HISS run on CoNi in P4/nmm finished: theoretical E_gap = 0.00 eV
HSE06 run on Mn7Ni3 in C2/m (remark: not the ground state) finished: theoretical E_gap = 0.00 eV
HSE12s run on Mn3As in P6322 (remark: not the ground state) finished: theoretical E_gap = 0.00 eV
r²SCAN run on Ba4Sn2Sb5 in P2/m, lattice fixed to that of Ba4Sn2Bi5 finished: theoretical E_gap = 0.00 eV
PBEsol+U run on HgF2 in P42/mnm finished: theoretical E_gap = 0.33 eV
PBEsol+SOC run on CrMnPd6 in P4/mmm finished: theoretical E_gap = 0.00 eV
LAK run on Ti2SiGe3 in C2 finished: theoretical E_gap = 0.00 eV
HSE06 run on RbScGaF7 in Amm2, +2.4% strain along [001], no Poisson relaxation finished: theoretical E_gap = 6.98 eV